vdW-DF2 predicts that ZnMnO3 [Cmcm] has a calculated band gap of 0.0 eV. rev-vdW-DF2 gives ReS₈Ta₃ [P6̄m2] a calculated band gap of 0.0 eV.